DFT results

An isolated sheet of monoclinic Ti$_{2}$Pt$_{3}$S$_{5}$Se$_{5}$ in Cm (1 layer) was studied in HSE06+D3(BJ) (remark: doubtful: this k-mesh is coarse for a metal), where its conduction band minimum below the vacuum level equals 4.9 eV.
Within r2SCAN+D3(BJ)-ATM, the cubic IrBiSe (001) surface in P2$_{1}$3 (12.6 Å film) is found to have a conduction band minimum below the vacuum level of 4.4 eV.
Within HSE06, the monoclinic AlB$_{2}$P$_{2}$As (100) surface in C2 (10.3 Å film) is found to have a conduction band minimum below the vacuum level of 4.1 eV.
Within r²SCAN, the (100) surface of LiCdPSe4 in I-4 (9.3 Å film) is found to have a conduction band minimum below the vacuum level of 3.8 eV.
Within AM05, an isolated sheet of CdI$_{2}$ is found to have a conduction band minimum below the vacuum level of 3.6 eV.
the monoclinic BaTeSe$_{2}$ (001) surface in C2/c (14.4 Å film) was studied in HSE06, where its conduction band minimum below the vacuum level equals 4.1 eV.
A sheet of Hf2SnSSe5 in Cm (1 layer) was studied in r2SCAN+D3(BJ), where its conduction band minimum below the vacuum level equals 5.6 eV.
Within r²SCAN, the layered LiRhO$_{2}$ (11$\bar{2}$0) surface (9.1 Å film) is found to have a conduction band minimum below the vacuum level of 4.3 eV.
Within HISS+SOC, the cubic Cs$_{2}$TiF$_{6}$ (110) surface in Fm$\bar{3}$m (6.4 Å film) is found to have a conduction band minimum below the vacuum level of 2.1 eV.
Within HISS, an isolated sheet of monoclinic BiInTe$_{3}$ in P2$_{1}$/m (1 layer) is found to have a conduction band minimum below the vacuum level of 4.5 eV.
Within r²SCAN, the rutile TiO$_{2}$ (001) surface (5.9 Å film) is found to have a conduction band minimum below the vacuum level of 4.0 eV. As measured, TiO2 (rutile, P42/mnm) has an electron affinity of 3.9 eV (approximate).
the trigonal TlCdInBr$_{6}$ (11$\bar{2}$0) surface in P312 (10.5 Å film) was studied in LDA, where its conduction band minimum below the vacuum level equals 4.3 eV.
the orthorhombic ordered Ga$_{0.8}$Al$_{0.2}$P$_{0.2}$Sb$_{0.8}$ (100) surface in Imm2 (8.5 Å film) was studied in PBEsol, where its conduction band minimum below the vacuum level equals 4.3 eV.
the rhombohedral LiMgH$_{3}$ (11$\bar{2}$0) surface in R$\bar{3}$ (9.9 Å film) was studied in WC, where its conduction band minimum below the vacuum level equals 2.1 eV.
the trigonal KFeMo$_{2}$O$_{8}$ (10$\bar{1}$0) surface in P$\bar{3}$m1 (9.8 Å film) was studied in LDA+U, where its conduction band minimum below the vacuum level equals 4.8 eV.
The (100) surface of Si2CGe in Fmm2 (7.0 Å film) was studied in TM, where its conduction band minimum below the vacuum level equals 4.2 eV.
Within HSE12s, an isolated sheet of monoclinic MnS$_{6}$F$_{2}$ in C2/m (2 layers) (remark: not the ground state) is found to have a conduction band minimum below the vacuum level of 3.7 eV.
the tetragonal Rb$_{2}$HgO$_{2}$ (110) surface in I4/mmm (11.6 Å film) was studied in HSE06, where its conduction band minimum below the vacuum level equals 1.2 eV.
The (001) surface of Rb2CdF4 in I4/mmm (6.9 Å film) was studied in PBEsol+D3, where its conduction band minimum below the vacuum level equals 1.4 eV.
Within HSE12s, an isolated sheet of monoclinic PbMn$_{2}$I$_{6}$ in C2/m (1 layer) is found to have a conduction band minimum below the vacuum level of 2.9 eV.
Within r²SCAN, the (110) surface of Co2P2O7 in C2/m (5.0 Å film) is found to have a conduction band minimum below the vacuum level of 4.9 eV.
Within r2SCAN+D3(BJ), an isolated sheet of rhombohedral Cu$_{2}$TeCl$_{6}$ in R$\bar{3}$ (1 layer) is found to have a conduction band minimum below the vacuum level of 4.3 eV.
Within LDA, the tetragonal BaZrN$_{2}$ (100) surface in P4/nmm (10.3 Å film) is found to have a conduction band minimum below the vacuum level of 1.7 eV.
the tetragonal BaAl$_{2}$S$_{4}$ (100) surface in I422 (3.8 Å film) was studied in HSEsol+SOC, where its conduction band minimum below the vacuum level equals 2.5 eV.